Simulation summary

r²SCAN+U and HSE06 gives 4H-Mn₂SrBaO₆ a highest longitudinal-optic (LO) polar mode frequency of 773 cm-1.

r2SCAN predicts that LaCa₂SbO₆ (space group Pc) has a highest longitudinal-optic (LO) polar mode frequency of 698 cm-1.

r²SCAN and r²SCAN+rVV10 gives SnBrCl (space group Pnma) a highest longitudinal-optic (LO) polar mode frequency of 248 cm-1.

r²SCAN and HSE06 predicts that MnAg₂SiS₄ (space group I-42m) has a highest longitudinal-optic (LO) polar mode frequency of 527 cm-1.

r2SCAN gives YNb₃P₆O₂₄ (space group R3) a highest longitudinal-optic (LO) polar mode frequency of 1285 cm-1.

r²SCAN and PBEsol+U predicts that BiYbBa₂O₆ (space group R-3) has a highest longitudinal-optic (LO) polar mode frequency of 634 cm-1.

r2SCAN gives CsTa₃O₁₂Se₂ (space group P-3m1) (remark: has imaginary modes) a highest longitudinal-optic (LO) polar mode frequency of 985 cm-1.

r2SCAN predicts that AuLaO₂ (space group Immm) has a highest longitudinal-optic (LO) polar mode frequency of 670 cm-1.

r2SCAN gives CaH₄C₄O₆ (space group C222₁) a highest longitudinal-optic (LO) polar mode frequency of 3321 cm-1.

r2SCAN gives CaNb₂O₂₁P₆ (space group C2/m) a highest longitudinal-optic (LO) polar mode frequency of 1330 cm-1.

r2SCAN predicts that CuLaOSe (space group P4/nmm) has a highest longitudinal-optic (LO) polar mode frequency of 541 cm-1.

r²SCAN and r²SCAN+rVV10 predicts that Cs2LiScI6 (space group P-3m1) has a highest longitudinal-optic (LO) polar mode frequency of 306 cm-1.

r2SCAN predicts that ordered Hg₀.₅Zn₀.₅S (space group Pna2₁) has a highest longitudinal-optic (LO) polar mode frequency of 329 cm-1.

r²SCAN+U and HSE06 predicts that AgMgCo2F8 (space group Amm2) has a highest longitudinal-optic (LO) polar mode frequency of 567 cm-1.

r2SCAN gives ScLaGe₂O₇ (space group C2) a highest longitudinal-optic (LO) polar mode frequency of 862 cm-1.

PBEsol+U gives orthorhombic CuSrO₂ a highest longitudinal-optic (LO) polar mode frequency of 615 cm-1.

r²SCAN and r²SCAN+rVV10 gives ordered Mg₀.₅Zn₀.₅Te (space group Pmn2₁) a highest longitudinal-optic (LO) polar mode frequency of 286 cm-1.

r²SCAN+U+rVV10 and HSE06 predicts that brucite-type NiO₂H₂ has a highest longitudinal-optic (LO) polar mode frequency of 3798 cm-1.

r2SCAN predicts that paradamite (Zn₂AsO₅H) has a highest longitudinal-optic (LO) polar mode frequency of 3602 cm-1.

PBEsol+U gives IrZnBa₃O₆ (space group C2/c) a highest longitudinal-optic (LO) polar mode frequency of 613 cm-1.

r²SCAN and r²SCAN+rVV10 predicts that SnIn₂MgAs₄ (space group I-42m) has a highest longitudinal-optic (LO) polar mode frequency of 304 cm-1.

r2SCAN gives HfSrF₆ (space group Cmme) (remark: has imaginary modes) a highest longitudinal-optic (LO) polar mode frequency of 581 cm-1.

r²SCAN+rVV10 and HSE06 gives UO₂Br (space group Cmcm) a highest longitudinal-optic (LO) polar mode frequency of 805 cm-1.

r2SCAN predicts that CdP₂ (space group I4₁22) has a highest longitudinal-optic (LO) polar mode frequency of 433 cm-1.